First-principles data

[r2SCAN-D4//ωB97X-D3(BJ)] unimolecular gas-phase decomposition of SiCl2(C2H4) to SiCl2 + C2H4 (remark: not checked against measurements): BDE at 0 K = 1.17 eV
[DFT (LDA)] polar Pca2₁ phase of Hf0.5Zr0.5O2 with 6.25 cat.% Al and compensating vacancies on 1.56% of O sites, (001) epitaxial film, -3% biaxial strain, alloy modeled by one Hf15Zr15Al2O63 SQS (remark: not checked against measurements): average clamped static dielectric constant = 22.9, out-of-plane static dielectric constant at fixed strain = 27.3, ε_∞ (mean) = 5.25, ε_aa(0) at fixed strain, a being the long axis = 18.7, constant-strain static dielectric constant, b-axis component = 22.5, static dielectric constant parallel to the polarization axis c at constant strain = 27.3
[B2GP-PLYP-D3(BJ)//ωB97X-D3(BJ)] gas-phase dissociative electron attachment e⁻ + GeH2(OMe) → GeH2 + OCH3⁻ (remark: not checked against measurements): 0 K thermochemical limit for the reaction = 1.20 eV
[PBEsol + Boltzmann transport with electron-phonon scattering] rock-salt LuBi (Fm-3m) (remark: the same calculation in r2SCAN missed its lab check; without dispersion, so weakly bound layers or chains may lie too far apart): resistivity due to electron-phonon scattering at 295 K = 19.9 uOhm cm, electron mean free path λ at 295 K, from the ρλ product and the phonon-limited resistivity = 24.0 nm
[scalar-relativistic ωB97M-V] rhodium–iodine neutral-atom pair in isolation, lowest state found, impact parameter b = 0, vs. E_cm (remark: not checked against measurements): classical turning point at 1 eV = 1.942 Å, classical turning point at 3 eV = 1.861 Å, classical turning point at 10 eV = 1.695 Å, classical turning point at 30 eV = 1.487 Å, classical turning point at 100 eV = 1.225 Å, classical turning point at 300 eV = 0.975 Å
[harmonic transition-state theory on RPBE//rev-vdW-DF2] the reaction Ni(CH3N(CH3)CH2C(CH3)O)(dmap)* → Ni(dmap)* + CH3N(CH3)CH2C(CH3)O* on Ni-terminated δ-Ni2Si(100) (axes b < a < c), dmap: 1-dimethylamino-2-propoxide (remark: the surface itself rearranges; the barrier may be too low, as DFT didn't follow the whole path; the barrier may be far too high, as the path may not begin at the reactant's lowest pose): log10 k_f(200 °C) in s⁻¹ = 11.1, log10 k_f(300 °C) in s⁻¹ = 11.4, log10 k_f(400 °C) in s⁻¹ = 11.6, log10(k_rev/s⁻¹) at 300 °C, per site at unit coverages = 1.0
[HSE06 on r2SCAN geometries] amorphous InGaZnO4 (cooled at 3 K/ps), Zn atom (bonded to 4 O; to 5 O without the defect; 2.96 Å from the defect) at an O vacancy (charge +2; the missing O was bonded to 1 In, 1 Ga and 2 Zn; nearest metals Zn at 2.2 Å, In at 2.5 Å, Ga at 2.7 Å, Zn at 3.0 Å and In at 3.5 Å) (remark: such values missed their lab check; a learned potential made the glass; includes a lasting rearrangement of the glass): ⁶⁷Zn quadrupole coupling constant (C_Q) = 25.3 MHz
[LDA on r2SCAN+rVV10 geometries] freestanding Hf0.5Zr0.5O2 membrane with (101) faces and 6 cation layers, derived from the tetragonal P42/nmc polymorph, indexed on a 3.6 × 3.6 × 5.2 Å cell, Hf and Zr in alternate planes, bare, doped with 1 Ge for Hf per 45 Å² cell, dopants in the middle layers (remark: not checked against measurements): solution energy E_sol of Ge from rutile-type GeO2, with release of monoclinic HfO2 = 0.152 eV per Ge, magnitude of the doping-induced change in the vacuum-level step = 0.03 eV
[HSE06 ΔSCF on r2SCAN geometries] GaAs, F_As, charge 0, atom: As with 4 Ga at 2.47 to 2.50 Å, 3.9 Å from the defect (remark: such values missed their lab check; one k-point can split like atoms by about 0.3 eV): As 3d XPS chemical shift relative to the defect-free host = 0.11 eV
[rev-vdW-DF2] Ru2P (Pnma) (remark: not checked against measurements; has imaginary modes): harmonic Gibbs free energy of formation at 200 °C from solid Ru and black phosphorus = -0.383 eV per atom, harmonic Gibbs free energy of formation at 300 °C from solid Ru and black phosphorus = -0.384 eV per atom, harmonic Gibbs free energy of formation at 400 °C from solid Ru and black phosphorus = -0.386 eV per atom
[transition-state theory on rev-vdW-DF2//r2SCAN+rVV10] bare W(110) surface, reaction C4H9* + NH3 → C4H10 + NH2* at a full inhibitor layer of butanethiol (bound by BuSH → C4H9* + S* + ½ H2; 2.7 per nm²), A = 1.48 nm², P = 10 Pa (remark: r2SCAN+rVV10 missed its lab check on layers' densities and losses; includes a rearrangement of the surface; the loss may only thin the layer): base-10 logarithm of the per-site net rate in s⁻¹ at 150 °C, assuming no competing reactions = -5.9, base-10 logarithm of the per-site net rate in s⁻¹ at 250 °C, assuming no competing reactions = -4.4, base-10 logarithm of the per-site net rate in s⁻¹ at 350 °C, assuming no competing reactions = -3.4, base-10 logarithm of the per-site net rate in s⁻¹ at 450 °C, assuming no competing reactions = -2.7
[transition-state theory on r2SCAN+rVV10] OH-terminated amorphous Al2O3 (7.2 OH nm⁻²), HfCl4 adsorbed on a full inhibitor layer of aniline (bound by aniline + OH* → C6H6N* + H2O; 4.5 per nm²), less one molecule per cell,, 1.11 nm² supercell (remark: not checked against measurements; one patch of a glass that a learned potential made; the slab has a lower form; with estimated vibrations): activation energy for molecular desorption from the Arrhenius equation at 250 °C = 1.39 eV, log10 of the prefactor of molecular desorption in s⁻¹ at 250 °C = 17.0, common logarithm of k_des in s⁻¹ for the molecularly adsorbed species leaving intact at 150 °C = 0.5, common logarithm of k_des in s⁻¹ for the molecularly adsorbed species leaving intact at 250 °C = 3.7, common logarithm of k_des in s⁻¹ for the molecularly adsorbed species leaving intact at 350 °C = 5.8
[DFT-r2SCAN] MoSi2 (I4/mmm), free-standing 1.13 nm thick (110) film, 5 atomic layers thick, top surface covered by an ordered oxygen overlayer at 5.6 atoms nm⁻², T = 300 K, current ∥ [1-10] (remark: not checked against measurements): G_ball/W = 3.84 G₀/nm, ballistic conductance per unit cross-sectional area = 0.263 ×10¹⁵ S/m², ballistic conductance per unit area relative to bulk = 2.33, conductivity relative to bulk at the same constant relaxation time = 1.38, ballistic conductance normalized to the clean-film value in the same crystallographic direction = 0.687
[PBEsol on HSE06 geometries] Si, Al_Si–Fe_i complex, charge +1, spin 2, about Cs symmetry, nucleus: Al with 4 Si at 2.37 to 2.51 Å and 1 Fe at 2.45 Å, part of the defect, 2.45 Å from the atom with the most spin: ²⁷Al nuclear quadrupole coupling constant (NQCC) = -13.5 MHz, local spin population from Voronoi analysis = 0.110 electrons
[r2SCAN+rVV10] a free-standing (100) film of 2 cation layers cut from brookite (Pbca) TiO2, indexed on a 9.2 × 5.4 × 5.1 Å cell, bare (remark: not checked against measurements; the film left that phase as it relaxed, and what it became depends on the search; the k-mesh can miss a band edge): E_vac − E_VBM averaged over both surfaces = 8.67 eV, mean of the top- and bottom-surface EAs = 4.71 eV, theoretical E_gap (counting any surface states) = 3.95 eV
[RPBE + defect scattering theory] NiSi (Pnma), O_i (remark: not checked against measurements): direction-averaged residual resistivity per atomic percent in the dilute limit = 19.8 μΩ cm per at.%